| Formula | Space group | Case | Method | Result |
|---|---|---|---|---|
| hexagonal PdCaP | #194 | biaxially strained by +2% in the (10-10) plane | HSE | DOS within ~0.2 eV of EF 0.330 states/eV per atom |
| Y3Tl | Pm-3m | - | GGA-PBEsol | DOS within ~0.2 eV of EF 1.419 states/eV per atom; average vF 2.423 10⁵ m/s |
| cubic V3MgN | #221 | - | HSE | DOS within ~0.2 eV of EF 0.369 states/eV per atom; spin polarisation near the Fermi level 20.83 %; largest local magnetic moment (spin contribution) 1.313 μB |
| rhombohedral Cu5PtCo | #160 | with the lattice vectors of CoPtNi5 | GGA-PBEsol | DOS within ~0.2 eV of EF 0.499 states/eV per atom; spin polarisation near the Fermi level -34.07 %; largest local magnetic moment (spin contribution) 1.518 μB |